Computed values

Formula  Space group  Case  Method  Remark  Result
splitting of chemisorbed AlH2(CH3) into adsorbed AlH(CH3) and a hydrogen adatom on Al-terminated NiAl(100)  -  -  RPBE//rev-vdW-DF2  this method puts whole depositions too far uphill  reaction energy (each species adsorbed separately) -0.20 eV
Ir substituting for one Al atom at a depth of 4.0 Å in Al-terminated Al3Ti(110)  -  Ir shifts off the site during geometry optimization  r2SCAN+rVV10 on rescaled rev-vdW-DF2 geometries  the same calculation in rev-vdW-DF2 missed its lab check on pure metals  substitution energy (Ir taken from solid Ir, Al returned to solid Al) 0.26 eV
polar orthorhombic (Pca21) ZrO2 with In on 6.25% of the cation sites and compensating vacancies on 1.56% of the O sites  -  (001) film at -2% biaxial strain, one quasi-random Zr30In2O63 cell, uniform polarization reversal with the polar and spacer layers swapping roles  HSE06 on r2SCAN+rVV10 geometries  not checked against measurements  switching barrier 36.0 meV per formula unit
amorphous ternary oxide containing indium and gallium in a mole ratio of 1 to 5  -  O atom (bonded to 2 In and 2 Ga; 3.95 Å from the defect) at interstitial H (charge +1; as a hydroxyl; nearest metals Ga at 2.4 Å, In at 2.6 Å, Ga at 2.7 Å, Ga at 2.9 Å and Ga at 3.0 Å)  LAK on r2SCAN geometries  such values missed their lab check; a learned potential made the glass  quadrupole coupling C_Q of ¹⁷O 1.75 MHz
V_N–2H complex near the Al2O3/GaN(0001) interface  -  d = 0.9 Å into GaN, interface 2: N-polar GaN(000-1)/Al2O3  hybrid DFT (HSE06)  one site in one model; one charge is only metastable; the passivant doesn't stay bonded at the defect; the defect moves or rebonds away from this site; includes a wider rearrangement of the stack; an unsure charge correction; this method missed its lab check  transition level above valence band of GaN (+4/+3) -0.79 eV
gas-phase dissociative electron attachment e⁻ + GaMe2(iPr-amd) → GaMe2⁻ + iPr-amd  -  iPr-amd: N,N'-diisopropylacetamidinato  ωB97M-V//ωB97X-D3(BJ)  not checked against measurements  thermochemical threshold energy at 0 K 3.30 eV
Si (elemental silicon)  -  nitrogen interstitial defect paired with a substitutional germanium atom, μ_tot(q = 0) = 1 μB, μ_tot(q = -1) = 0 μB, q = -1 in a metastable atomic configuration  DD-r2SCAN  -  transition level above valence band (0/-1) 1.05 eV; transition level below conduction band (0/-1) 0.10 eV
Ar solute atom in the [001]-tilt Σ5 (310) symmetric grain boundary of bcc Mo  -  Mo substitutional site, 1.2 Å off the boundary plane, 1 solute/0.78 nm²  DFT (r2SCAN)  this method missed its lab check  segregation energy from a substitutional site in bulk Mo (negative if bound) -1.73 eV
Zn2SnO4 (P4122) with F on 1.56% of the O sites (7.7×10²⁰ cm⁻³)  -  periodic array of neutral dopants, site beside 3 Zn and 1 Sn, at the undoped r2SCAN lattice, site symmetry 1, no spin-orbit coupling  LAK on r2SCAN geometries  the same calculation in HSE06 missed its lab check; another form is close in energy, and other methods may prefer it  Fermi level above the valence band edge 3.153 eV; rise of the absorption edge 0.883 eV; optical effective mass of the electrons 0.402 m_e; unscreened plasma energy 1.63 eV
Ru2Al3  I4/mmm  Ti migration by the vacancy mechanism, on Al's site, paired with a vacancy of Al  optB86b-vdW on r2SCAN geometries  the same calculation in r2SCAN missed its lab check; a lower, disordered structure isn't counted; an upper bound  activation energy of diffusion at a fixed vacancy concentration 0.91 eV
FE Hf0.5Zr0.5O2(111) (Pca2_1) between (111)-oriented iridium plates with no voltage across them  -  6 cation planes thick, ordered alloy, fcc Ir strained to fit the film, abrupt single-domain model, polarization counted from cubic fluorite, with 1/2 F added for each outermost cation at its top interface, polarized toward the top interface  LDA on r2SCAN+rVV10 geometries  not checked against measurements; includes any change in the interface's reconstruction  energy change from the stoichiometric interface (relative to F2 at 0 K, uncorrected) -3.40 eV per F added
amorphous 2:1:1 indium-gallium-zinc oxide  -  In atom (bonded to 5 O; 3.98 Å from the defect) at an O vacancy holding one H (charge -1; as H on metal; the missing O was bonded to 1 In, 2 Ga and 1 Zn; nearest metals Ga at 1.6 Å, Ga at 1.6 Å, Zn at 2.1 Å, In at 2.1 Å and In at 3.7 Å)  DFT (r2SCAN)  such values missed their lab check, which had only other elements; a learned potential made the glass; it may ionize in a larger cell; metals trap two of the electrons, and in HSE06 such forms are almost never as stable as charge +1  quadrupole coupling C_Q of ¹¹⁵In 222 MHz; field-gradient asymmetry η 0.59
near-interface In_Si in an a-SiO2/a-InGaZnO4 stack  -  2.1 Å into the amorphous SiO2 from interface 2, at a site bonded to 4 O, Fermi level at the VBM of amorphous InGaZnO4, against tetragonal In and Si  HISS  one site in one model; includes a wider rearrangement of the stack; not converged with the cell's size; a hybrid's energy for a metal is a doubtful reference; not checked against measurements  formation energy (charge +1) 4.09 eV; formation energy (charge 0) 6.12 eV; formation energy (charge -1) 7.39 eV
(NH2 + H)/GaN(10-10) (one Ga-NH2 bond per top Ga, one N-H bond per top N)  -  Hf atom (bonded to 4 Cl, and to 2 N of the surface) of intact adsorbed HfCl4, surface coverage 1.01 nm⁻²  HSE06 ΔSCF on r2SCAN+rVV10 geometries  not checked against measurements; less sure for a transition metal in a compound  core-level Hf 4f7/2 binding-energy shift (relative to Hf bonded to 4 Cl in gaseous HfCl4) -3.15 eV
Ru(0001) surface with a (2×2) overlayer of O in hcp hollows at 0.25 ML coverage  -  band of the in-plane vibration of H bonded to three Ru (the higher in wavenumber of 2 such; 2 modes per cell) at the reacting site after the step H2 → H* + H* (H2 dissociates at a bond to H), supercell cross-section 1.0 nm²  DFT-PBEsol  not checked against measurements; the product may have lower forms  infrared intensity (per cell, field normal to the surface) 0.0 km/mol
cubic Pt (platinum)  Fm-3m, #225  nickel replacing platinum at the intrinsic stacking fault on the (111) plane  DFT (r2SCAN)  -  magnetic moment of Ni (on the site nearest the fault plane) 1.25 μB; magnetic moment of Ni (far from the fault) 1.25 μB